1. Ca2 Sn1 Te3 [P3̄m1, no. 164]: MS1 calculated band gap 1.5 eV
2. BaIr2As2 [I4/mmm], (100) surface, 8.1 Å film: MS-PBEl calculated band gap 0.0 eV
3. Ti3TaIn2C2 [P3m1], (11-20) surface, 7.8 Å film: PBEsol calculated band gap 0.0 eV
4. Au4 Ca5 Pd1, film, in (110) orientation,, thickness ≈ 8 Å, Ag substituted for the outermost Au: PBEsol calculated band gap 0.0 eV
5. Au2 O3 [Fdd2, no. 43]: HSE06 calculated band gap 2.5 eV
6. Cd2 La1 Mg4 Y1 [P4/mmm, no. 123]: GAM calculated band gap 0.0 eV
7. (1 0 1)-oriented Mg4 Nb1 Pd5 surface [P4/mmm, no. 123], 8.7 Å slab: HSEsol calculated band gap 0.0 eV
8. Ba3Rh [Cmcm], (110) surface, 12.2 Å film: AM05 calculated band gap 0.0 eV
9. ZrTiSi [P4/nmm], (100) surface, 7.5 Å film: BEEF-vdW calculated band gap 0.0 eV
10. awaruite (FeNi₃): LDA calculated band gap 0.0 eV
11. Sr3Pd3Ga2Sn [Amm2]: HSE06 calculated band gap 0.0 eV
12. Ga5 Ir6 Ni1, film, in (001) orientation,, ≈13-Å-thick layer, film plane {110} in the underlying cubic frame, outermost Ga exchanged for Cd: HSE06 calculated band gap 0.0 eV
13. NiAl5 [P4/mmm], (110) surface, 7.9 Å film: HISS calculated band gap 0.0 eV
14. (1 0 0)-oriented Au1 In1 Pd4 surface [C2/m, no. 12], 4.2 Å slab: HSE06 calculated band gap 0.0 eV
15. BaZnAl3 [I-4m2], (100) surface, 6.7 Å film: HSE06 calculated band gap 0.0 eV
16. Ba1 Ca2 Ga2 Zn2 [R3̄m, no. 166]: r²SCAN+SOC calculated band gap 0.0 eV
17. VPt5Ni6 [Immm], (001) surface, 16.9 Å film: HISS calculated band gap 0.0 eV
18. Hf3 Se10 Ta2 [C2/m, no. 12], 2D sheet, 2-layer-thick film: optB88-vdW calculated band gap 0.0 eV
19. (0 0 1)-oriented rock-salt NaH surface, 9.6 Å slab: HSE06@PBE calculated band gap 4.0 eV
20. (1 1 0)-oriented Ca1 La4 Zn5 surface [P4/mmm, no. 123], 5.2 Å slab: r²SCAN+SOC calculated band gap 0.0 eV
21. (0 0 1)-oriented Ag2 Al1 Ba1 Se4 surface [I222, no. 23], 12.0 Å slab: r²SCAN+SOC calculated band gap 0.0 eV
22. ordered Co₂Si₀.₇₅Ge₀.₂₅ [Pm, no. 6]: HSE06 calculated band gap 0.0 eV
23. (112̄0)-oriented In1 La1 Sr1 surface [P6₃/mmc, no. 194], 11.2 Å slab: HSE06 calculated band gap 0.0 eV
24. (0 1 0)-oriented ordered Ga₀.₅Al₀.₅BP₂ surface [Cm, no. 8], 5.2 Å slab: HSE06 calculated band gap 0.4 eV